{"formula": "2-atom Cu cluster on TiN(111) capped by 1 ML NH occupying the N sites of the following layer", "case": "lowest-energy structure found, unreacted with the surface", "xc": "DFT-PBEsol", "remark": "the same calculation in r2SCAN+rVV10 missed its lab check; an idealized termination", "per-atom dissociation energy of the supported cluster into isolated adatoms [eV]": 0.04, "detachment energy of one atom to an isolated adatom [eV]": 0.07, "excess energy per atom relative to the bulk metal [eV]": 1.68, "average binding energy per atom of the supported cluster, free-atom reference (positive = bound) [eV]": 2.40}
{"formula": "cluster of 2 ruthenium atoms on the (100) face of silicon (2×1 reconstruction), with one NH₂ and one H coadsorbed on every dimer and all NH₂ lined up on one side of the row", "case": "lowest-energy motif found, surface reactions not excluded", "xc": "rev-vdW-DF2", "remark": "the same calculation in r2SCAN+rVV10 missed its lab check; may include a change of the surface itself; an atom lies within the surface; it reacts with the surface, and a lower structure may well be missing", "per-atom dissociation energy of the supported cluster into isolated adatoms [eV]": 0.10}